Computed values

AM05 run on SrCaO2 in R-3m, 1 + 1 superlattice finished: Debye temperature ΘD from the average sound velocity = 524.7 K
EAM (force field) run on CoCu2 in Cmcm finished: Debye temperature ΘD from the average sound velocity = 368.6 K
PET-OMat-S (machine-learned potential) run on RuSiTe₄ in P2₁/c, 1 + 1 superlattice finished: Debye temperature ΘD from the average sound velocity = 232.3 K
SevenNet-0 (machine-learned potential) run on ordered Ba₂SbAs₀.₅P₀.₅Sn in Pm, 1 + 1 superlattice finished: Debye temperature ΘD from the average sound velocity = 105.1 K